Simulation summary

MACE-MPA-0 (machine-learned potential) run on LiYCu4 (space group F-43m), under uniaxial strain of -2.25% in the [110] direction finished: energy difference ΔE with respect to the unstrained lattice = 2.218 meV/atom, tension-positive uniaxial stress = -2.067 GPa
SCAN run on BaPbTi2O6 (space group Amm2), +1.5% equibiaxial strain in (001) finished: energy difference ΔE with respect to the unstrained lattice = 5.889 meV/atom, average of the two in-plane principal stresses (tension taken as positive) = 4.931 GPa
MACE-MPA-0 (machine-learned potential) run on ordered AlP0.5As0.5 (space group P-4m2), under uniaxial strain of -1% in the [110] direction finished: energy difference ΔE with respect to the unstrained lattice = 0.464 meV/atom, tension-positive uniaxial stress = -0.666 GPa
PET-OMat-S (machine-learned potential) run on Fe2AsI, ultrathin sheet, +1% in-plane uniaxial strain perpendicular to the shortest lattice vector finished: energy difference ΔE with respect to the unstrained lattice = 0.311 meV/atom, 2D uniaxial stress σ (positive in tension) = 0.308 N/m